- silicon nitride (P31c, No. 159), α-Si<sub>3</sub>N<sub>4</sub> structure type, [0001] uniaxial tensile loading, transverse and shear stresses relaxed: DFT (r2SCAN) (remark: on a k-mesh that may miss the band edges) calculated band-gap energy at 27.5% tensile elongation 2.16 eV, calculated band-gap energy at 30% tensile elongation 1.90 eV
- Pt at the (10-11)[1-210] symmetric tilt grain boundary in hcp Ru, most stable site, one solute atom per 0.66 nm²: DFT (r2SCAN) distance from the Pt solute to the nearest Ru atom 2.64 angstrom, Bader charge on the Pt solute atom -0.58 e, platinum solute atomic volume from Voronoi analysis 14.1 Å3